DFT results

- TiAu<sub>2</sub> (I4/mmm, no. 139): DFT-PBEsol density of states within about 0.2 eV of the Fermi energy 0.601 states/eV per atom, mean carrier speed at the Fermi energy 2.082 10⁵ m/s, spin polarisation near the Fermi level 33.47 %, max. atomic spin moment m<sub>s</sub> 0.239 μB
- SnMoS<sub>4</sub>, atomically thin sheet: DFT-PBEsol density of states within about 0.2 eV of the Fermi energy 0.393 states/eV per atom